rev-vdW-DF2//r²SCAN+rVV10 run on amorphous Ta2O5 with 4.7 OH per nm², reaction O-H* + MoO2Cl2 → O-MoOCl2(OH)* at a full inhibitor layer of bis(dimethylamino)dimethylsilane (bound by SiMe2(NMe2)2 + H* → SiC4H12N* + C2H7N; 3.1 per nm²), less one molecule per cell,, 1.27 nm² cell (remark: not checked against measurements; one patch of a glass that a learned potential made; other bonds change too; the slab has a lower form) finished: ΔE‡ relative to the separated reactants = 0.22 eV, activation energy from the adsorbed state = 0.62 eV, ΔETS = ETS(with inhibitor) − ETS(without inhibitor), best site on each surface = 1.65 eV, reaction energy from the separated reactants to the adsorbed products = -0.60 eV
rev-vdW-DF2//r²SCAN+rVV10 run on clean (110) surface of tungsten, reaction Mo(PhEt)2 → C16H19Mo* + H* (by C-H scission; Mo(PhEt)2 = bis(ethylbenzene)molybdenum) at a full inhibitor layer of acetylacetone (enol) (bound by Hacac → C5H7O2* + ½ H2; 2.7 per nm²), less one molecule per cell,, 1.48 nm² supercell (remark: not checked against measurements) finished: ΔE‡ relative to the separated reactants = -0.68 eV, activation energy from the adsorbed state = 0.02 eV, ΔETS = ETS(with inhibitor) − ETS(without inhibitor), best site on each surface = 2.56 eV, reaction energy from the separated reactants to the adsorbed products = -1.72 eV
r²SCAN+rVV10 run on (111) surface of silicon with one F atop every top-layer Si atom, etch step (*Si)3SiF + FNO(g) → (*Si)2SiF2 + *Si(NO) (FNO breaking the Si-Si back bond), 1.15 nm² surface cell (remark: this method missed its lab check on barriers; a lower path may exist; a structure isn't fully relaxed; the path was followed in a higher electronic state) finished: saddle-point energy relative to the separated reactants = -0.34 eV
r²SCAN+rVV10 run on amorphous TiO2, reaction Ti-O + H2 → Ti-H + H-O of one molecule with one Ti-O bond, at one 1.82 Å bond picked for a low product, with the attacked Ti bonded to 5 O, and the leaving O to 2 Ti at an angle of 146° to the bond (remark: barely checked against measurements; a learned potential made the glass; other bonds change too; probably about 0.2 eV too low, to judge by coupled cluster on molecules; the search is unsure in glasses with a metal; reducing the cations instead may be far more favourable; the attacked bond doesn't fully break) finished: energy of the transition state with respect to the separated reactants (free molecule and glass) = 1.43 eV, activation energy relative to the molecule's lowest-energy state next to the bond = 0.74 eV
rev-vdW-DF2//r²SCAN+rVV10 run on OH-terminated amorphous SiO2 (4.1 OH nm⁻²), reaction [C2H2N3]* + HfCl4 → Cl* + [C2H2N3]HfCl3 at a full inhibitor layer of 1,2,4-triazole (bound by triazole + OH* → C2H2N3* + H2O; 3.4 per nm²), less one molecule per cell,, 1.45 nm² supercell (remark: not checked against measurements; one patch of a glass that a learned potential made; the slab has a lower form) finished: ΔE‡ relative to the separated reactants = 0.05 eV, activation energy from the adsorbed state = 1.51 eV, reaction energy from the separated reactants to the adsorbed products = -1.11 eV, reaction energy from the separated reactants to the separated products = 0.22 eV
optB88-vdW//r²SCAN+rVV10 run on Cu2O(100) surface bearing 5.6 bridging OH groups per nm², representing the native oxide of copper, reaction HfCpCl3 → Hf(C5H5)Cl2* + Cl* (with one of the surface's OH pulled off it and onto the Hf, so that the unit has no bond to the surface; HfCpCl3 = trichloro(cyclopentadienyl)hafnium), 1.43 nm² supercell (remark: r2SCAN+rVV10 missed its lab check on barriers; an approximate top, which may be no true saddle) finished: ΔE‡ relative to the separated reactants = -1.18 eV
ωB97M-V//r²SCAN+rVV10 run on amorphous Si3N4 with 4.3×10¹⁴ cm⁻² NH2 and 4.3×10¹⁴ cm⁻² NH, reaction Mo(CO)6 → MoC6O6(NH2)* (in which the surface's Si-N bond parts, with what it took from the surface in brackets) at a full inhibitor layer of butanoic acid (bound by nPrCOOH + NH2* → C4H7O2* + NH3; 4.3 per nm²), 1.16 nm² supercell (remark: not checked against measurements; an unconfirmed saddle; its edge-sharing tetrahedra may be unusually reactive; one patch of a glass that a learned potential made; the slab has a lower form) finished: ΔE‡ relative to the separated reactants = 1.96 eV, activation energy from the adsorbed state = 2.54 eV, ΔETS = ETS(with inhibitor) − ETS(without inhibitor), best site on each surface = 0.79 eV
r²SCAN+rVV10 run on hydroxylated rutile SnO2(110) with 4.7 terminal OH and 4.7 bridging OH per nm², reaction O-H* + HfCl4 → O-HfCl3* + HCl (first ligand exchange), 1.29 nm² surface cell (remark: this method missed its lab check on barriers; a higher saddle may lie on the way; sensitive to the slab's thickness) finished: ΔETS with reactants at infinite separation as reference = -1.03 eV, reverse barrier height with respect to the products in their adsorbed state = 0.16 eV
PBE0-D3(BJ) on r²SCAN+rVV10 geometries run on amorphous phase of GeO2, reaction Ge-O + H2O → Ge-OH + H-O of one molecule with one Ge-O bond, averaged over 3 representative bonds (remark: barely checked against measurements; a learned potential made the glass; probably about 0.2 eV too low, to judge by coupled cluster on molecules; at some sites the attacked bond doesn't fully break) finished: energy of the transition state with respect to the separated reactants (free molecule and glass) = 0.96 eV
rev-vdW-DF2 on r²SCAN+rVV10 geometries run on silicon-rich a-SiN:H ([H] = 13 at.%, cell composition Si52N56H16), reaction Si-Si + HF → Si-F + H-Si of one molecule with one Si-Si bond, averaged over 3 representative bonds (remark: barely checked against measurements; the glass is a bond-switching model; probably about 0.2 eV too low, to judge by coupled cluster on molecules; many such bonds gave no path) finished: energy of the transition state with respect to the separated reactants (free molecule and glass) = 1.49 eV, activation energy relative to the molecule's lowest-energy state next to the bond = 1.72 eV
r²SCAN on r²SCAN+rVV10 geometries run on hydrogenated amorphous silicon carbide (SiC:H) with 42% H (modelled as Si40C44H60), reaction Si-Si + HCl → Si-Cl + H-Si of one molecule with one Si-Si bond, at one 2.49 Å bond picked for a low product, with the attacked Si bonded to 1 H, 2 C and 1 Si, and the leaving Si to 3 C and 1 Si at angles of 98°, 107° and 135° to the bond (remark: barely checked against measurements; the glass is a bond-switching model; probably about 0.2 eV too low, to judge by coupled cluster on molecules; the highest of 3 saddles) finished: energy of the transition state with respect to the separated reactants (free molecule and glass) = 2.51 eV, activation energy relative to the molecule's lowest-energy state next to the bond = 1.91 eV
r²SCAN+rVV10 run on OH-terminated amorphous Al2O3 (7.2 OH nm⁻²), reaction Mo(CO)6 → Mo(CO)5* + CO at a full inhibitor layer of aniline (bound by aniline + OH* → C6H6N* + H2O; 4.5 per nm²), 1.11 nm² supercell (remark: not checked against measurements; from a constrained structure, not a true saddle; one patch of a glass that a learned potential made; the slab has a lower form) finished: ΔE‡ relative to the separated reactants = 7.19 eV, activation energy from the adsorbed state = 7.54 eV
r²SCAN+rVV10 run on amorphous phase of HfO2, reaction Hf-O + H2 → Hf-H + H-O of one molecule with one Hf-O bond, for one representative 2.2 Å Hf–O bond, attacked Hf coordinated by 8 O, leaving O by 3 Hf, at 103° and 144° to the breaking bond (remark: barely checked against measurements; a learned potential made the glass; other bonds change too; probably about 0.2 eV too low, to judge by coupled cluster on molecules; the search is unsure in glasses with a metal; the attacked bond doesn't fully break; a higher saddle may lie on the way) finished: energy of the transition state with respect to the separated reactants (free molecule and glass) = 2.63 eV
r²SCAN+rVV10 run on OH-terminated a-WO3 (4.1 OH/nm²) as a model for tungsten native oxide, reaction MoCl5 → MoCl4* + Cl* at a full inhibitor layer of (dimethylamino)trimethylsilane (bound by SiMe3(NMe2) + H* → SiC3H9* + C2H7N; 2.7 per nm²), less one molecule per cell,, 1.46 nm² supercell (remark: not checked against measurements; from a constrained structure, not a true saddle; one patch of a glass that a learned potential made) finished: ΔE‡ relative to the separated reactants = -0.57 eV, activation energy from the adsorbed state = 0.32 eV, ΔETS = ETS(with inhibitor) − ETS(without inhibitor), best site on each surface = 0.17 eV
optB88-vdW//r²SCAN+rVV10 run on clean (111) surface of copper, reaction Ru(EtCp)2 → C14H17Ru* + H* (by C-H scission; Ru(EtCp)2 = bis(ethylcyclopentadienyl)ruthenium) at a full inhibitor layer of 1,3-dimethylimidazol-2-ylidene (bound by IMe → C5H7N2* + ½ H2; 3.4 per nm²), less one molecule per cell,, 1.48 nm² supercell (remark: not checked against measurements; an unconfirmed saddle) finished: ΔE‡ relative to the separated reactants = 0.90 eV, activation energy from the adsorbed state = 1.92 eV, ΔETS = ETS(with inhibitor) − ETS(without inhibitor), best site on each surface = 0.72 eV
optB88-vdW//r²SCAN+rVV10 run on monoclinic ZrO2(-111), hydroxylated (4.5 bridging OH per nm²), reaction O-H* + Hf(NMe2)4 → O-Hf(NMe2)3* + HNMe2 (Hf(NMe2)4 = tetrakis(dimethylamido)hafnium) at a full inhibitor layer of trimethoxy(propyl)silane (bound by Si(nPr)(OMe)3 + H* → SiC5H13O2* + CH4O; 2.3 per nm²), less one molecule per cell,, 1.33 nm² supercell (remark: not checked against measurements) finished: ΔE‡ relative to the separated reactants = -1.91 eV, activation energy from the adsorbed state = 0.28 eV, ΔETS = ETS(with inhibitor) − ETS(without inhibitor), best site on each surface = 0.31 eV, reaction energy from the separated reactants to the adsorbed products = -2.70 eV, reaction energy from the separated reactants to the separated products = -2.80 eV